Calculated properties

Compound, Symmetry, Functional, Result
BaLa2Se3, P-3m1, r2SCAN+rVV10, elastic tensor component C11 102 GPa; elastic tensor component C12 33.1 GPa; elastic tensor component C13 49.0 GPa; elastic tensor component C33 92.2 GPa; elastic tensor component C44 51.2 GPa; elastic tensor component C14 23.5 GPa
PtTi, Pnma, r²SCAN, elastic tensor component C11 182 GPa; elastic tensor component C12 162 GPa; elastic tensor component C13 158 GPa; elastic tensor component C22 323 GPa; elastic tensor component C23 170 GPa; elastic tensor component C33 283 GPa